Calculated properties

4H-SiC, Mn on C's site, 4H polytype, quasi-cubic (k) C site, charge +1, 2 unpaired electrons, Mn relaxed off the site, like an interstitial beside a vacancy, no free-carrier scattering, 1e20 defects/cm³, averaged over directions; PBEsol (partly with r²SCAN force constants) + T-matrix and Boltzmann transport (remark: the same calculation in r2SCAN missed its lab check on dopants that give free carriers; leaves out scattering by the defect's spin or reorientation; from a small supercell, whose images affect the defect strongly); κL (300 K, defect mass perturbation only): 231 W/(m K)
rhombohedral IGZO (ZnInGaO4) [R3m, rhombohedral], aluminum interstitial defect (Al_i), ordered model, charge +3, no free-carrier scattering, averaged over directions; PBEsol (partly with r²SCAN force constants) + T-matrix and Boltzmann transport (remark: the same calculation in r2SCAN missed its lab check on dopants that give free carriers; the defect's scattering is probably a little low; the real, disordered material conducts heat much less well); κ_lat(300 K) at a defect concentration of 1×10¹⁷ cm⁻³: 22.7 W/(m K); κ_lat(300 K) at a defect concentration of 1×10¹⁸ cm⁻³: 22.5 W/(m K); κL at 300 K with 1 × 10¹⁹ defects/cm³: 20.8 W/(m K); lattice thermal conductivity at 300 K for a defect concentration of 1 × 10²⁰ cm⁻³: 14.1 W/(m K); 300 K lattice thermal conductivity at a defect density of 1E21 cm-3: 6.51 W/(m K)
beta-gallia [C2/m, monoclinic], manganese incorporated on the gallium sublattice (MnGa), octahedral Ga site, neutral, 4 unpaired electrons, 1e20 defects/cm³, averaged over directions; r²SCAN + T-matrix and Boltzmann transport (remark: this method missed its lab check; leaves out scattering by the defect's spin or reorientation); κ_lat at 300 K with boundary scattering (L = 20 nm): 5.84 W/(m K); κ_lat at 300 K with boundary scattering (L = 100 nm): 9.44 W/(m K); κ_lat at 300 K with boundary scattering (L = 1000 nm): 14.2 W/(m K)